At the r2SCAN+rVV10 level, initially clean Nb(110) after adsorption of 6.5 N atoms per nm² (0.92 nm^2 surface supercell) (remark: a rebuilt layer, which a real surface needn't reach) shows a total number of ruptured back bonds in the cell of 2.

According to r2SCAN+rVV10, initially clean diamond(100)-(2×1) with symmetric dimers after adsorption of 7.9 O atoms per nm² (1.01 nm^2 surface supercell) (remark: a rebuilt layer, which a real surface needn't reach; r2SCAN+rVV10's magnetism here may be an artefact) has a total number of ruptured back bonds in the cell of 6.

According to r2SCAN+rVV10, initially clean Ru(10-10) after adsorption of 13.1 I atoms per nm² (0.92 nm^2 surface supercell) (remark: a rebuilt layer, which a real surface needn't reach; its electronic state is in doubt; r2SCAN+rVV10's magnetism here may be an artefact) has a total number of ruptured back bonds in the cell of 8.

According to r2SCAN+rVV10, silicon (100) surface, initially bare with p(2×2) buckled dimers, with 13.5 × 10¹⁴ S atoms/cm² adsorbed (1.18 nm^2 surface supercell) (remark: a rebuilt layer, which a real surface needn't reach) has a total number of ruptured back bonds in the cell of 14.

According to r2SCAN+rVV10, initially clean W(110) after adsorption of 14.2 Br atoms per nm² (0.85 nm^2 surface supercell) (remark: a rebuilt layer, which a real surface needn't reach) has a total number of ruptured back bonds in the cell of 6.

At the r2SCAN+rVV10 level, reconstructed fluorinated h-La2O3(0001) with F, after adsorption of 0.8 HF per nm² (1.20 nm^2 surface supercell) (remark: a rebuilt layer, which a real surface needn't reach) shows a total number of ruptured back bonds in the cell of 2.

At the r2SCAN+rVV10 level, initially bare NiSi(010), in the setting Pnma, whose b is the shortest axis, after adsorbing 28.3 F per nm² (1.13 nm² cell) (remark: a rebuilt layer, which a real surface needn't reach; the starting surface has a lower form) shows a total number of ruptured back bonds in the cell of 33.